| Crystal | Symmetry | Case | Theory | Remark | Result |
|---|---|---|---|---|---|
| a-WO3 surface (4.1 OH nm⁻²) representing the native oxide of tungsten | - | reaction O-H* + Ru(tmm)(CO)3 → O-Ru(CO)3(tmm·H)* (Ru(tmm)(CO)3 = tricarbonyl(trimethylenemethane)ruthenium) at a full inhibitor layer of acetic acid (bound by AcOH + OH* → C2H3O2* + H2O; 3.4 per nm²), 1.46 nm² slab cell, gas phase at 10 Pa | transition-state theory on HSE06-D3(BJ)//r²SCAN+rVV10 | not checked against measurements; an unconfirmed saddle; one patch of a glass that a learned potential made; with estimated vibrations | base-10 logarithm of the unimolecular rate constant from the adsorbed state in s⁻¹ at 250 °C -1.5 |
| molybdenum cluster (n = 4) on a bare RuO2(110) substrate | - | not reacted with the substrate | DFT-PBEsol | the same calculation in r2SCAN+rVV10 missed its lab check; rests on an intact structure that is metastable against reacting with the surface; the slab's magnetism may be an artefact; the flat form isn't level | energy of the heaped or upright form less the flat-lying form 0.49 eV |
| adsorbed HI on Ru(0001) | - | - | detailed balance with unit sticking on r²SCAN+rVV10//rev-vdW-DF2 | the same calculation in rev-vdW-DF2 missed its lab check on binding energies; some starts fell apart, so it may be short-lived | log10 of the desorption rate constant in s⁻¹ at 200 °C 5.5; log10 of the desorption rate constant in s⁻¹ at 300 °C 7.0; log10 of the desorption rate constant in s⁻¹ at 400 °C 8.1 |
| non-crystalline InGaZnO4 formed by cooling at 3 kelvin per picosecond | - | In atom (bonded to 6 O at 2.07 to 2.31 Å), non-defective cell, melt-quench realization 2 | r²SCAN with semicore states | such values missed their lab check, which had only other elements; a learned potential made the glass | QCC C_Q for In-115 -246 MHz |
| gas-phase dissociation Ti(MeCp)Cl3⁻ → TiCl3 + MeCp⁻ | - | - | ωB97M-V//ωB97X-D3(BJ) | not checked against measurements | D(0 K) 3.73 eV |
| α-Al2O3 | No. 167 | N_{O}–Vac_{O}, charge 0, spin 1/2, about C1 symmetry, nucleus: N with 4 Al at 1.83 to 1.88 Å, part of the defect, 4.12 Å from the atom with the most spin | DFT-HSE06 | - | a_iso(¹⁴N) 12.3 MHz; dipolar hyperfine coupling T of ¹⁴N (A∥ = A_iso + 2T) 3.17 MHz; ¹⁴N nuclear quadrupole coupling constant 1.26 MHz; EFG asymmetry parameter η 0.86; ∫(ρ↑ − ρ↓) dV over the atom's Voronoi cell 0.063 electrons; PAW-sphere s spin population of the atom 0.005 electrons |
| gaseous ZrF3(OH) | - | name: trifluoro(hydroxo)zirconium | ωB97M-V without VV10//ωB97X-D3(BJ) | - | μ_tot 2.66 D |
| Ti2AlN | P63/mmc | H trapped at a vacancy of Ti | PBEsol on rescaled r²SCAN geometries | not checked against measurements | log10 of the vacancy-to-host-atom ratio at which half of the hydrogen is trapped at 100 °C -4.7; log10 of the vacancy-to-host-atom ratio at which half of the hydrogen is trapped at 400 °C -2.8; log10 of the vacancy-to-host-atom ratio at which half of the hydrogen is trapped at 800 °C -1.9 |
| cubic GaPtLi2 | No. 216 | r2SCAN-relaxed structure | DFT-PBEsol | - | ρ₀λ product (constant mean free path approximation) 8.61 ×10⁻¹⁶ Ω m² |
| o-HfO2 (Pca2₁, polar) | - | +1% biaxially strained (001) film, homogeneous polarization reversal along the T-phase path | r²SCAN+rVV10 | not checked against measurements | polarisation switching barrier 87.0 meV per formula unit; spontaneous polarization Ps (half the switched charge along c) 50.5 μC/cm2 |
| gas-phase dissociative ionization e⁻ + CF3CF=CHF → CHF=CF⁺ + CF3 + 2 e⁻ | - | parent molecule: (Z)-1,2,3,3,3-pentafluoropropene | ωB97M-V//ωB97X-D3(BJ) | a ground state's spin is unsure | minimum energy thermochemically required for the reaction at 0 K 14.40 eV |
| diamond cubic Si | Fd-3m | B on Si's site next to interstitial Fe, charge +1, spin 2, about Cs symmetry, nucleus: Si with 1 B at 2.14 Å, 3 Si at 2.37 to 2.45 Å and 1 Fe at 2.64 Å, 2.64 Å from the atom with the most spin | PBEsol on HSE06 geometries | the isotropic part lacks core polarization | A_iso(²⁹Si) -3.71 MHz; silicon-29 dipolar hyperfine coupling constant (A∥ − A_iso)/2 -0.59 MHz |
| Si3N4(0001) (β phase, NH2: 6.0 nm⁻², NH: 6.0 nm⁻²) | - | surface N atom (bonded to Si, and to W of the adsorbate; accepting an H bond from N; level with the adsorbate-free surface's top heavy atom) beside the adsorbed product of the step N-WF5* + NH3 → N-WF4(NH2)* + HF (earlier: WF6 binds at N-H and loses F as HF), adsorbed at a surface density of 0.67 × 10¹⁴ per cm² | HSE06 ΔSCF on r²SCAN+rVV10 geometries | its lab check passed, but had no case like this; the product may have lower forms | BE(N 1s) relative to E_vac of the surface prior to adsorption (single-line experimental calibration) 400.70 eV; binding energy offset of the nitrogen 1s photoemission peak from the substrate's own peak 0.27 eV |
| dissociation of adsorbed SiF3N(CH3)2 into adsorbed N(CH3)2 and SiF3 on the Si-terminated NiSi2(111) surface | - | - | r²SCAN+rVV10//rev-vdW-DF2 | the same calculation in rev-vdW-DF2 missed its lab check | activation energy from the adsorbed reactant 0.63 eV; transition-state level on the energy profile, with the gas-phase reactant as zero 0.09 eV |
| reaction of [Ta(C2O4)(OH)3(H2O)] with C2H2O4 in water to give [TaO(C2HO4)(C2O4)(H2O)2] and H2O | - | ligand, in any protonation state: oxalate | r²SCAN-D4/SMD//B3LYP-D4 with no outer waters | not checked against measurements, and ωB97M-V/SMD's mean absolute error on binding constants is 8.1 log units | common logarithm of the reaction equilibrium constant at 25 °C -3.6 |
| the reaction CHC* → CH* + C* on Si-terminated MnP-type RhSi(011) (axes b < a < c) | - | - | harmonic transition-state theory on RPBE//rev-vdW-DF2 | - | base-10 logarithm of the forward reaction rate constant in s⁻¹ at 200 °C -14.6; base-10 logarithm of the forward reaction rate constant in s⁻¹ at 300 °C -9.7; base-10 logarithm of the forward reaction rate constant in s⁻¹ at 400 °C -6.3; log10 kb (s⁻¹ per site, unit coverages) at 300 °C 2.7 |
| ligand exchange [Ga(H2O)6]³⁺ + F⁻ → [GaF(H2O)5]²⁺ + H2O in water | - | - | ωB97M-V/C-PCM//B3LYP-D4 with no outer waters | the same calculation in ωB97M-V/SMD missed its lab check | lg K for complex formation at 25 °C 29.5 |
| C2H2 adsorbed on Cu(111) | - | - | rev-vdW-DF2 | - | shortest adsorbate-to-substrate C–Cu bond distance 2.03 Å; d_C–H of the adsorbed species 1.10 Å; carbon–carbon bond length in the adsorbate 1.38 Å |
| freestanding monolayer h-BN with Au substituted at the N site | - | - | DFT-HSE06 | a lower bound, as the guest's own compounds aren't counted; not checked against measurements | formation energy of the neutral defect, B-rich, relative to face-centred cubic Au 5.25 eV; formation energy of the neutral defect, N-rich, relative to face-centred cubic Au 7.92 eV |
| amorphous In-Ga-Zn-O (In:Ga:Zn = 3:1:1) | - | O atom (bonded to 2 In and 1 Ga at 1.88 to 2.22 Å), non-defective cell, melt-quench realization 4 | DFT-r2SCAN | such values missed their lab check; a learned potential made the glass | ¹⁷O quadrupolar coupling constant C_Q 3.08 MHz; EFG asymmetry parameter η 0.27 |
| bond scission in a free AlH2(PH3) molecule to form AlH2 and PH3 | - | - | CCSD(T)//ωB97X-D3(BJ) | not checked against measurements | dissociation energy at 0 K 0.56 eV |
| single gas-phase pair of neutral Pd and I atoms | - | lowest electronic state found, classical scattering, repulsive part of the potential, vs. center-of-mass energy | scalar-relativistic LDA | not checked against measurements | cross section for momentum transfer at an energy of 100 eV 5.28 Å²; cross section for momentum transfer at an energy of 300 eV 3.51 Å²; cross section for momentum transfer at an energy of 1000 eV 1.99 Å²; cross section for momentum transfer at an energy of 3000 eV 1.08 Å² |
| 4H-SiC(0001), with one OH on each top Si atom | - | surface O atom (bonded to H and Si, and to Hf of the adsorbate; level with the adsorbate-free surface's top heavy atom; one of 2 alike) beside the adsorbed product of the step O-H* + HfCl4 → O-HfCl3* + HCl, coverage 1.02 per nm² | HSE06 ΔSCF on r²SCAN+rVV10 geometries | its lab check passed, but had no case like this; an idealized termination; the product may have lower forms | BE(O 1s) relative to E_vac of the surface prior to adsorption (single-line experimental calibration) 537.60 eV |
| Si-doped tetragonal HfO2 (P42/nmc) with 6.25% of the cation sites substituted | - | polar-phase (001) in-plane lattice, ε∥ = -2%, this phase in its lowest-energy epitaxial orientation, single quasirandom Hf30Si2O64 supercell | HSE06 on r²SCAN+rVV10 geometries | not checked against measurements; the tetragonal cell is distorted, and is tetragonal only on average | theoretical electronic band gap (counting any defect levels) 6.13 eV |
| third transition state in the aqueous cleavage of the Si-N bond of SiH3-NHSiH3 (a cluster model of hydrogen-rich nitride or polysilazane) by water | - | 3 further explicit waters, in pure water, associative path; at this point: Si-N breaks and Si-O breaks | B3LYP-D4/C-PCM | a structure keeps a stray imaginary mode | Si–N(leaving group) distance 1.911 Å; magnitude of the imaginary frequency ν‡ 90 cm-1 |
| Ge-Si bond oxidation in SiGe (modeled as a GeH2(OH)-SiH3 cluster) by peracetic acid (PAA) in aqueous solution | - | 3 additional explicit water molecules, 1 M etchant, stepwise oxidation | LC-ωPBE-D3(BJ)/SMD//B3LYP-D4 | this method missed its lab check | reactant-complex free energy at 25 °C, referenced to the free reactants 22.2 kJ/mol; Gibbs free energy of the first transition state (Si-O bond formation) relative to the separated reactants at 25 °C 78.9 kJ/mol; relative Gibbs energy of the intermediate (bond unbroken, 25 °C, separated reactants = 0) 68.0 kJ/mol; Gibbs energy of the second transition state relative to the separated reactants (Ge-O forms, Ge-Si breaks, O-O breaks and 2 H transfers, 25 °C) 101.7 kJ/mol; G_rel of the product complex (25 °C, reference: infinitely separated reactants) -431.2 kJ/mol |
| vitreous ZrSiO4 | - | one He atom, single-cell bottleneck in a ring containing 5 zirconium, 4 silicon and 9 oxygen atoms, center-to-nearest-atom distance 2.05 Å in the pristine glass, closest approach 2.22 Å between He and O | r²SCAN+rVV10 | a learned potential made the glass | jump distance 5.1 Å; largest net host-atom displacement for the hop across the barrier 0.1 Å; single-jump Ea from the less stable side (coarser settings) 0.38 eV; single-jump Ea from the more stable side (coarser settings) 0.44 eV |
| aqueous conversion of [Fe(C6H5O7)(H2O)3]⁻ (octahedral, quintet, ligand bound by 1 alcohol OH and 2 carboxyl O, protonated at coordinated alcohol O) to [Fe(C6H5O7)(H2O)2]⁻ (trigonal bipyramidal, quintet, ligand bound by 1 alcohol OH and 2 carboxyl O, protonated at coordinated alcohol O) | - | balanced by liquid water; ligand, in any protonation state: citrate | r²SCAN-D4/SMD//B3LYP-D4 with no outer waters | not checked against measurements | ΔG°(25 °C) 14.8 kJ/mol |
| gas-phase dissociative ionization e⁻ + MoMeF → MoMe + F⁺ + 2 e⁻ | - | - | B2GP-PLYP-D3(BJ)//ωB97X-D3(BJ) | not checked against measurements | minimum energy thermochemically required for the reaction at 0 K 22.54 eV |
| clean tungsten (110) surface | - | reaction Si(nBu)(OH)3 → C4H11O3Si* + H* (by O-H scission; Si(nBu)(OH)3 = butyltrihydroxysilane), 1.13 nm² slab cell, gas phase at 10 Pa | transition-state theory on r²SCAN+rVV10 | this method missed its lab check on sticking probabilities; the adsorbed molecule has a nearly broken bond; with estimated vibrations | log10 of the site-normalized net reaction rate in s⁻¹ at 150 °C, with competing channels neglected 4.3; log10 of the site-normalized net reaction rate in s⁻¹ at 250 °C, with competing channels neglected 4.3; log10 of the site-normalized net reaction rate in s⁻¹ at 350 °C, with competing channels neglected 4.3; log10 of the site-normalized net reaction rate in s⁻¹ at 450 °C, with competing channels neglected 4.2 |
| Si–C bond scission in Si(OH)F2-CH3, a molecular model of low-k organosilicate glass, via acidic hydrolysis with H3O⁺ in water | - | microsolvated by 3 extra waters, 1 mol/L etchant, associative route | ωB97M-V/C-PCM//B3LYP-D4 | this method missed its lab check; probably too high, as the hydronium must stay beside the bond | reactant-complex free energy at 25 °C, referenced to the free reactants 37.2 kJ/mol; free energy of the adduct intermediate relative to the isolated reactants at 25 °C 72.3 kJ/mol; free energy of the second transition state (Si–C bond breaking, 3 hydrogen transfers) with respect to the isolated reactants at 25 °C 197.3 kJ/mol; G_rel of the product complex (25 °C, reference: infinitely separated reactants) -30.8 kJ/mol |
| atomic H adsorbed on Ir(111) precovered with 5.8 I per nm² | - | 1.03 nm² cell | rev-vdW-DF2 | this method missed its lab check on clean surfaces | formation energy E_f with respect to gaseous H2 -0.48 eV; weakening of adsorption relative to the clean surface (positive if weaker) 0.02 eV |